Experiment gives unstrained CsBr (CsCl type, Pm-3m) a band gap of 7.3 eV (mostly low-temperature values). When CsBr (space group Fm-3m) (on the lattice of CsCl) is calculated with GW (G₀W₀@PBE), the theoretical band gap is 7.02 eV.
We ran WC on B-α CsSnI<sub>3</sub> and found that its theoretical band gap is 0.16 eV.